Simulation summary

* α-aluminum(III) oxide [R-3c], zinc–copper defect pair (Zn_{Al}–Cu_{i}), charge +1, spin 1/2, about C1 symmetry, nucleus: Al with 6 O at 1.83 to 1.97 Å and 1 Cu at 2.28 Å, 2.28 Å from the atom with the most spin: DD-PBE0 on HSE06 geometries ²⁷Al quadrupolar coupling constant -1.81 MHz, net spin within the atom's Voronoi cell -0.003 electrons
* wurtzite AlN [P63mc], W on Al's site, charge 0, spin 3/2, about Cs symmetry, nucleus: Al with 4 N at 1.87 to 1.90 Å, 3.1 Å from the atom with the most spin, mean of 2 alike: DD-PBE0 on HSE06 geometries (remark: the ground state is unsure) ²⁷Al quadrupolar coupling constant 3.61 MHz, net spin within the atom's Voronoi cell 0.010 electrons